First-principles data

Calculations on RhTa4 in I4/m, No. 87 with PET-MAD-S 1.6 (machine-learned potential) yield a volume of 17.1 Å³/atom.

With r2SCAN+D3(BJ)-ATM+SOC, we obtain for NbSn4S6Se4 in P3m1 a volume of 23.7 Å³/atom.